Calculated properties

orthorhombic CaPdCd2 (No. 62), structure optimized with r2SCAN, axes chosen so that b > a > c by r2SCAN + Boltzmann transport with a constant mean free path (remark: this method missed its lab check; the mean Hall coefficient's sign depends on the scattering that is assumed; the bands' parts of the mean Hall coefficient nearly cancel, so unequal scattering could change even its sign) => normal Hall coefficient at 295 K (low field along a, negative for n-type conduction) -0.304 ×10⁻¹⁰ m³/C, ordinary low-field Hall coefficient RH for B ∥ b at 295 K (negative for electrons) -0.503 ×10⁻¹⁰ m³/C, RH (ordinary, B → 0, B ∥ c, T = 295 K, negative if electron-like) 4.06 ×10⁻¹⁰ m³/C, 295 K ordinary Hall coeff. (low field, avg. over directions, − for electrons, + for holes) 1.08 ×10⁻¹⁰ m³/C
2H-MoS2 (P63/mmc), O on S's site next to Ta on Mo's site, 2H polytype, at the measured lattice, charge -1, Cs symmetry, local vibrational mode: the 2nd highest of 3 by DFT (r2SCAN) (remark: may lie within the host's longitudinal optical band) => kinetic energy distribution (KED) fraction for the O atom in the defect 0.89, higher of the kinetic energy distribution (KED) fractions for the 2 molybdenum atoms 2.08 Å from the defect's oxygen 0.03, mode KE fraction on one Mo at 2.08 Å from defect O (lower of 2 values) 0.03, angle of the mode eigenvector to the crystallographic c axis at the defect's oxygen atom 84 degrees
the gas-phase dissociative ionization e⁻ + ZrOBr → ZrO + Br⁺ + 2 e⁻ by r2SCAN-D4//ωB97X-D3(BJ) (remark: not checked against measurements; a ground state's spin is unsure) => thermochemical reaction threshold ΔE(0 K) 16.15 eV
p(2×2) asymmetric-dimer reconstruction of clean Ge(100), O atom (bonded to C, and to Ge of the surface) of intact adsorbed acetic acid, 0.78 nm⁻² coverage by PBEsol ΔSCF on r2SCAN+rVV10 geometries (remark: not checked against measurements; less sure, as electrons probably drifted into a level that the hole pulls down) => O 1s BE shift (reference: O attached to C in AcOH vapor) -0.21 eV
tetragonal TiAl (No. 123), anti-site disordering, S_LRO = 0.00, versus 1 for the ordered crystal and 0 for random site occupancy by r2SCAN on PBEsol geometries => approximate relative contribution of titanium to the PDOS at EF 95 %, approximate relative contribution of aluminum to the PDOS at EF 5 %
clean Ge(001)-2x1, reaction Sb (second layer) + Ge (top layer) → Sb (top layer) + Ge (second layer) (direct exchange between the top two layers; the two bonded atoms swap places directly, with no adatom or vacancy to help), 2.56 nm² supercell by r2SCAN+rVV10 (remark: not checked against measurements; a bare dimer is flat rather than buckled in some state; the reference surface relaxed to a lower form) => barrier height 1.24 eV, reverse barrier 1.88 eV, max(Ej − Ei) over all states i and later states j of the reaction path 1.24 eV
amorphous SiO2 with 4.1 OH per nm², reaction O-[C6H15Si]* + MoCl5 → O-MoCl4* + [C6H15Si]Cl at a full inhibitor layer of (tert-butyl)(dimethylamino)dimethylsilane (bound by SiMe2(tBu)(NMe2) + H* → SiC6H15* + C2H7N; 2.1 per nm²), 1.45 nm² cell by optB88-vdW//r2SCAN+rVV10 (remark: not checked against measurements; one patch of a glass that a learned potential made; the slab has a lower form) => final-state energy with products adsorbed, relative to reactants at infinite separation 1.05 eV, ΔE_rxn (separated reactants → separated products) 0.32 eV
wurtzite GaN with 4.17% B on the cation sublattice, zero external stress, random alloy modelled by one Ga46B2N48 SQS, no domain walls by DFT (r2SCAN) (remark: not checked against measurements) => stiffness tensor element c11 370 GPa, stiffness tensor element c12 134 GPa, stiffness tensor element c13 97 GPa, stiffness tensor element c33 409 GPa, stiffness tensor element c44 101 GPa
shorted MFM stack of RuAl(110)/o-HfO2(001) (Pca21)/RuAl(110), 8 cation layers thick, CsCl-type RuAl strained to match the film, abrupt interfaces, single domain, polarization referenced to cubic fluorite by PBEsol with a finer k-mesh on r2SCAN+rVV10 geometries (remark: the same calculation in HSE06 missed its lab check) => electron barrier height for polarization directed away from the interface 1.62 eV, electron Schottky barrier height with polarization pointing toward the interface 2.03 eV, EF − EV at the interface that the polarisation points away from 2.80 eV, Schottky barrier for holes ΦBp (P toward the contact) 2.39 eV
adsorbate-free Cu(100) surface, ordered monolayer of the phosphonic acid C2H7O3P (R-PO(OH)2 → RPO3H* + ½ H2, R = ethyl), 5.26 molecules/nm², 2 per cell by r2SCAN+rVV10 on rev-vdW-DF2 geometries (remark: not checked against measurements; a proton has passed between the heads, so the equation gives their average form) => energy change per molecule on reaction of the gas with the uncoated surface (negative if energy is released) -2.10 eV
AlMe3 adsorbed on β-Si3N4(0001) with 6.0 Si-H and 6.0 NH per nm², coverage 0.67 × 10¹⁴ cm⁻², molecular state by ωB97M-V//r2SCAN+rVV10 (remark: not checked against measurements; counts from the monomer, though the vapour can be largely dimers) => ΔE_ads (negative means binding) -1.06 eV
hydrogen-passivated Si(100)-2×1 surface with a single H on every dimer atom, C atom (in C5H5Ru; bonded to H, 2 C and Ru; one of 5 alike) of the adsorbed product of the step Si-H* + RuCp2 → Si-Ru(C5H5)* + CpH, 0.85 nm⁻² coverage by HSE06 ΔSCF on r2SCAN+rVV10 geometries (remark: its lab check passed, but had no case like this; the product may have lower forms; less sure, as electrons probably drifted into a level that the hole pulls down) => C 1s core-level binding energy (CLBE, from the surface's pre-adsorption vacuum level, aligned to one measured peak) 289.86 eV
aqueous cleavage of the Si-Si bond of Si(SiH3)(CH3)(OH)-SiH3 (a cluster model of silicon with carbon) by HF2⁻, microsolvated by 3 extra waters, 1 mol/L etchant, associative route by ωB97M-V/SMD//B3LYP-D4 (remark: this method missed its lab check; the change with temperature is unreliable) => Gibbs free energy barrier at 80 °C (largest rise from the reactants or any preceding minimum) 73.5 kJ/mol, log10 of the Eyring rate constant per bond (s⁻¹) at 80 °C and 1 M etchant 2.0
hydroxylated monoclinic ZrO2(-111) surface (4.5 bridging OH/nm²), Ru atom (bonded to 4 O, and to 2 O of the surface) of intact adsorbed RuO4, 0.75 nm⁻² coverage by r2SCAN+rVV10 (remark: a bond of the surface opens) => length of the shortest ruthenium–oxygen bond 1.69 Å, largest bonded Ru–O distance 1.79 Å, shortest Ru(adsorbate)–O(surface) bond length 2.12 Å, maximum bond length r_max(Ru–O_surf) 2.24 Å, height along the surface normal, measured from the adsorbate-free slab's topmost heavy atom 1.2 Å
hydroxylated alpha-Al2O3 (0001) carrying 15.3 × 10¹⁴ bridging OH/cm², band of the bend of OH bonded to two Al (the 3rd highest in wavenumber of 3 such; one mode per cell) at the reacting site before the step O-H* + SiCl4 → O-SiCl3* + HCl, 1.4 nm² surface cell by DFT (PBEsol) (remark: such values missed their lab check in r2SCAN+rVV10; less sure, as it couples to atoms that were held) => ω_harm 738 cm⁻¹
Cl on O's site in amorphous In-Ga oxide (In:Ga = 3:1), mean over sites by HISS (remark: a learned potential made the glass; not checked against measurements) => reaction energy for filling the oxygen vacancy with ½Cl2 (charge state +2 → +1, Fermi level at the CBM, negative if favorable) -1.60 eV